Simulation summary

We ran r2SCAN meta-GGA on Cu2Au8Sn (C2/m) and found that its mean atoms-in-molecules (AIM) basin volume for Cu is 11.1 Å³, its mean atoms-in-molecules (AIM) basin volume for Au is 18.5 Å³ and its mean atoms-in-molecules (AIM) basin volume for Sn is 16.9 Å³. When CuPbP2O7 (P2_1/c, monoclinic) is calculated with r²SCAN+U, the electron occupation of the 6s subshell per lead atom is 1.9, the mean energy of the filled lead 6s states measured from the valence band edge is -4.72 eV, the electron occupation of the 6p subshell per lead atom is 0.8, the mean energy of the filled lead 6p states measured from the valence band edge is -3.78 eV, the electron occupation of the 3d subshell per copper atom is 9.2 and the mean energy of the filled copper 3d states measured from the valence band edge is -3.24 eV. We ran r2SCAN meta-GGA on the Ba-Rh-Al compound BaRh2Al5 (Immm, orthorhombic) and found that its electron occupation of the 5p subshell per barium atom is 5.9, its mean energy of the filled barium 5p states measured from the Fermi level is -13.16 eV, its electron occupation of the 4d subshell per rhodium atom is 8.6, its mean energy of the filled rhodium 4d states measured from the Fermi level is -2.99 eV, its electron occupation of the 3p subshell per aluminum atom is 2.1 and its mean energy of the filled aluminum 3p states measured from the Fermi level is -2.99 eV. We ran r²SCAN+rVV10 on C18H16O4S2 (P-1) and found that its shear modulus μ is 6.0 GPa, its elastic modulus (E) is 15.8 GPa, its transverse contraction ratio is 0.31, its theoretical density is 1.61 g/cc, its bulk modulus (K) is 12.9 GPa and its universal anisotropy index A^U is 3.8. When the barium tin germanide Ba2Sn3Ge (Pmm2, orthorhombic) is calculated with r2SCAN meta-GGA, the bare plasma frequency ω_pl is 3.88 eV, the root mean square (RMS) electron velocity on the Fermi surface is 6.80 ×10⁵ m/s, the ρλ is 23.0 ×10⁻¹⁶ Ω m², the minimum unscreened plasma frequency is 3.01 eV, the ω_p,max is 4.29 eV and the ρλ along the most favorable axis is 19.2 ×10⁻¹⁶ Ω m². We ran r2SCAN meta-GGA on the lanthanum titanium oxide La2Ti2O7 (C2/m, monoclinic) and found that its electron DOS effective mass is 8.7 m₀, its conduction band effective density of states N_c at 300 K is 6.4e+20 per cm³, its energy of the next conduction band above the lowest one is 0.00 eV, its effective mass of holes is 2.6 m₀, its hole DOS effective mass is 4.1 m₀ and its VB effective density of states at 300 K is 2.1e+20 per cm³. We ran r2SCAN meta-GGA on the nickel palladium telluride NiPdTe2 (P-1, triclinic) and found that its spectral width of the hyperbolic regime is 0.00 eV and its average interband ε₂ between 800 and 2500 nm is 35. We ran r²SCAN+rVV10 on the niobium vanadium telluride Nb3VTe6 (P6_322, hexagonal) and found that its cell volume per atom is 24.7 Å3/atom. We ran r2SCAN meta-GGA on VAgTeO5 (P2_1/c, monoclinic) and found that its m_h* at 7° from [10−1] is 1.7 m₀, its hole eff. mass (b direction) is 3.9 m₀ and its m_h* at 3° from [101] is 13 m₀. We ran r²SCAN+U on PuP4O12 (C2/m, monoclinic) and found that its magnetic polarization J is 0.21 T. We ran r²SCAN+U on the lithium chromium tin fluoride Li2CrSnF6 (P1, triclinic) and found that its m* of holes at 10° from the a-axis is 25 m₀. When the potassium iron sulfide KFeS2 (C2/c, monoclinic) is calculated with r2SCAN meta-GGA, the mean atoms-in-molecules (AIM) basin volume for K is 22.1 Å³, the mean atoms-in-molecules (AIM) basin volume for Fe is 11.6 Å³ and the mean atoms-in-molecules (AIM) basin volume for S is 33.2 Å³. When the Ca-Ag-Au compound Ca3AgAu3 (Imm2, orthorhombic) is calculated with r2SCAN meta-GGA, the single-crystal elastic constant C44 is 20.4 GPa, the single-crystal elastic constant C55 is 13.5 GPa and the single-crystal elastic constant C66 is 30.2 GPa. We ran r²SCAN+rVV10 on the barium indium bismuth phosphide Ba2In2Bi2P (C2/m, monoclinic) and found that its (ρλ)_max (worst transport axis) is 341 ×10⁻¹⁶ Ω m². When Ba4CaTi5O15 (P4/mmm) is calculated with r2SCAN meta-GGA, the average Bader charge of Ba is 1.57 e, the average Bader charge of Ca is 1.65 e, the average Bader charge of Ti is 2.33 e and the average Bader charge of O is -1.30 e. We ran r²SCAN+U+rVV10 on InSnVCl6 (P312) and found that its electron DOS effective mass is 3.6 m₀, its conduction band effective density of states N_c at 300 K is 1.7e+20 per cm³, its energy of the next same-spin conduction band above the lowest conduction band is 1.41 eV, its energy offset to the CBM of the other spin channel is 1.54 eV, its effective mass of holes is 2.3 m₀ and its hole DOS effective mass is 3.3 m₀.